Crystal, Case, Functional, "d_TS(Zn-O), breaking bond [angstrom]", "Imaginary frequency of the transition state (magnitude, rigid slab) [1/cm]", Bader charge on the adsorbate in the transition state (net) [e], Zero-point energy correction to the forward activation energy [eV]
splitting of surface-bound Zn(C2H5)(acac) into Zn(C2H5)* and acac* at Pt(111), acac: acetylacetonate, rev-vdW-DF2, 2.51, 30, 0.27, -0.02